r²SCAN+rVV10 predicts that the reaction Ta-O + H2O → Ta-OH + H-O of one molecule with one Ta-O bond in Ta2O5 (amorphous) (product of attack on Ta with 5 O ligands, at one bond of length 2.06 Å selected for a low TS, leaving O attached to 2 Ta at 139° relative to the bond) (remark: a learned potential made the glass; other bonds change too; the attacked bond doesn't fully break) has a Ta–O distance (attacked atom to leaving atom) of 2.26 Å, a d(Ta–O) between the attacked atom and the O from the molecule of 2.18 Å, a separation between the incoming molecule's O and the transferred H of 2.77 Å and an internuclear distance r from the migrating H to the leaving-group O of 1.00 Å.